Calculated properties

ordered KInSi0.5Ge1.5O6 (P1) by r²SCAN -> cell length a 5.574 angstrom, cell length b 6.957 angstrom, lattice constant c 7.024 angstrom, density 4.715 g cm⁻³, mean NN distance 1.842 angstrom